Calculated properties

Crystal, System, Functional, Remark, Result
a-GaZnO (Ga:Zn = 1:1), "Zn atom (with a share of the trapped electrons; neighbours O at 1.95, 1.96 and 2.50 Å; nearest metal Ga at 2.34 Å; 2.27 Å from the defect) at interstitial H (charge -1; as a hydroxyl; nearest metals Zn at 2.2 Å, Zn at 2.3 Å, Zn at 2.4 Å, Zn at 2.5 Å and Zn at 2.8 Å)", HSE06 on r2SCAN geometries, such values missed their lab check; a learned potential made the glass; metals trap two of the electrons; includes a lasting rearrangement of the glass, zinc-67 quadrupolar coupling C_Q 44.2 MHz; EFG asymmetry parameter η 0.52
amorphous Ga-Zn oxide (Ga:Zn = 1:5), "Zn atom (bonded to 4 O; 3.90 Å from the defect) at interstitial H (charge -1; as H on metal; nearest metals Zn at 1.7 Å, Zn at 1.8 Å, Zn at 2.8 Å, Zn at 3.3 Å and Zn at 3.4 Å)", r²SCAN, such values missed their lab check; a learned potential made the glass; usually not the lowest form at this charge, zinc-67 quadrupolar coupling C_Q -25.1 MHz; EFG asymmetry parameter η 0.89
amorphous In-Ga-Zn oxide (In:Ga:Zn = 5:1:3), "Zn atom (bonded to 4 O at 1.90 to 1.99 Å), defect-free, quenched sample 6", r²SCAN, such values missed their lab check; a learned potential made the glass, zinc-67 quadrupolar coupling C_Q -16.0 MHz; EFG asymmetry parameter η 0.57
a-InZnO (In:Zn = 1:3), "Zn atom (bonded to 5 O; 2.92 Å from the defect) at interstitial H (charge -1; as a hydroxyl; nearest metals Zn at 2.4 Å, Zn at 2.9 Å, In at 2.9 Å, Zn at 2.9 Å and In at 3.0 Å)", r²SCAN, "such values missed their lab check; a learned potential made the glass; it may ionize in a larger cell; metals trap two of the electrons, and in HSE06 such forms are almost never as stable as charge +1; includes a lasting rearrangement of the glass", zinc-67 quadrupolar coupling C_Q 20.4 MHz; EFG asymmetry parameter η 0.56
amorphous indium gallium zinc oxide with an atomic ratio of In:Ga:Zn = 2:1:3, "Zn atom (bonded to 4 O; 2.66 Å from the defect) at interstitial H (charge +1; as a hydroxyl; nearest metals Ga at 2.4 Å, Zn at 2.6 Å, Zn at 2.7 Å, In at 2.7 Å and Ga at 3.0 Å)", HSE06 on r2SCAN geometries, such values missed their lab check; a learned potential made the glass, zinc-67 quadrupolar coupling C_Q -23.3 MHz
a-GaZnO (Ga:Zn = 5:1), "Zn atom (bonded to 4 O; 3.32 Å from the defect) at an O vacancy holding two H (charge +2; as one H on metal and a hydroxyl; the missing O was bonded to 2 Ga and 1 Zn; nearest metals Ga at 1.8 Å, Ga at 2.1 Å, Zn at 2.5 Å, Ga at 2.9 Å and Ga at 3.1 Å)", HSE06 on r2SCAN geometries, such values missed their lab check; a learned potential made the glass, zinc-67 quadrupolar coupling C_Q -26.3 MHz
a-InZnO (In:Zn = 1:1), "Zn atom (bonded to 4 O at 1.92 to 2.04 Å), quenched, defect-free, sample ID 7", HSE06 on r2SCAN geometries, such values missed their lab check; a learned potential made the glass, zinc-67 quadrupolar coupling C_Q 18.9 MHz
amorphous Ga-Zn oxide (Ga:Zn = 2:1), "Zn atom (neighbours O at 1.85, 1.85 and 1.95 Å; nearest metal Zn at 2.96 Å; 2.29 Å from the defect) at an O vacancy (charge +2; the missing O was bonded to 2 Ga and 1 Zn; nearest metals Ga at 2.3 Å, Zn at 2.3 Å, Ga at 2.4 Å, Ga at 3.1 Å and Ga at 3.4 Å)", HSE06 on r2SCAN geometries, such values missed their lab check; a learned potential made the glass, zinc-67 quadrupolar coupling C_Q 58.0 MHz; EFG asymmetry parameter η 0.40
a-InZnO (In:Zn = 1:5), "Zn atom (bonded to 4 O at 1.90 to 2.16 Å), quenched, defect-free, sample ID 3", r²SCAN, such values missed their lab check; a learned potential made the glass, zinc-67 quadrupolar coupling C_Q 25.8 MHz; EFG asymmetry parameter η 0.68
amorphous indium gallium zinc oxide with an atomic ratio of In:Ga:Zn = 5:1:6, "Zn atom (bonded to 4 O at 1.90 to 2.13 Å), quenched, defect-free, sample ID 5", HSE06 on r2SCAN geometries, such values missed their lab check; a learned potential made the glass, zinc-67 quadrupolar coupling C_Q 25.5 MHz
low-density a-InGaZnO4 model with ρ = 4.75 g·cm⁻³, "Zn atom (bonded to 4 O; 3.17 Å from the defect) at an O vacancy holding two H (charge 0; as two H on metals; the missing O was bonded to 1 In and 3 Zn; nearest metals Zn at 1.8 Å, In at 1.9 Å, Zn at 2.0 Å, Zn at 3.2 Å and Zn at 3.2 Å)", HSE06 on r2SCAN geometries, such values missed their lab check; a learned potential made the glass; includes a lasting rearrangement of the glass, zinc-67 quadrupolar coupling C_Q -7.8 MHz
a-InZnO (In:Zn = 5:1), "Zn atom (bonded to 4 O; 3.41 Å from the defect) at an O vacancy holding one H (charge +1; as H on metal; the missing O was bonded to 4 In; nearest metals In at 2.0 Å, In at 2.4 Å, In at 2.4 Å, In at 2.9 Å and In at 3.4 Å)", HSE06 on r2SCAN geometries, such values missed their lab check; a learned potential made the glass, zinc-67 quadrupolar coupling C_Q 15.5 MHz
amorphous indium gallium zinc oxide with an atomic ratio of In:Ga:Zn = 1:3:6, "Zn atom (neighbours O at 1.95, 1.98 and 2.12 Å; H at 1.57 Å; nearest metal Zn at 2.58 Å; 1.57 Å from the defect) at interstitial H (charge -1; as H on metal; nearest metals Zn at 1.6 Å, Zn at 1.8 Å, Zn at 2.6 Å, Ga at 2.9 Å and Ga at 3.4 Å)", HSE06 on r2SCAN geometries, such values missed their lab check; a learned potential made the glass; usually not the lowest form at this charge; includes a lasting rearrangement of the glass, zinc-67 quadrupolar coupling C_Q -25.8 MHz; EFG asymmetry parameter η 0.78
a-InZnO (In:Zn = 1:2), "Zn atom (bonded to 5 O; 3.95 Å from the defect) at an O vacancy (charge 0; the missing O was bonded to 3 Zn; nearest metals Zn at 1.5 Å, Zn at 1.7 Å, Zn at 1.7 Å, Zn at 2.9 Å and Zn at 3.2 Å)", HSE06 on r2SCAN geometries, "such values missed their lab check; a learned potential made the glass; the sign means little, as η is near 1", zinc-67 quadrupolar coupling C_Q 12.6 MHz
amorphous indium gallium zinc oxide with an atomic ratio of In:Ga:Zn = 1:1:2, "Zn atom (bonded to 4 O; 3.44 Å from the defect) at an O vacancy (charge 0; the missing O was bonded to 2 Ga and 1 Zn; nearest metals Zn at 1.5 Å, Ga at 1.8 Å, Ga at 2.1 Å, Zn at 3.1 Å and Zn at 3.3 Å)", HSE06 on r2SCAN geometries, such values missed their lab check; a learned potential made the glass; includes a lasting rearrangement of the glass, zinc-67 quadrupolar coupling C_Q -11.8 MHz
amorphous indium gallium zinc oxide with an atomic ratio of In:Ga:Zn = 3:2:1, "Zn atom (bonded to 4 O; 3.64 Å from the defect) at an O vacancy (charge 0; the missing O was bonded to 1 In, 1 Ga and 1 Zn; nearest metals In at 1.8 Å, Ga at 2.5 Å, Zn at 2.6 Å, Zn at 2.7 Å and In at 3.3 Å)", LAK on r2SCAN geometries, "such values missed their lab check; a learned potential made the glass; it may ionize in a larger cell; the sign means little, as η is near 1", zinc-67 quadrupolar coupling C_Q 18.7 MHz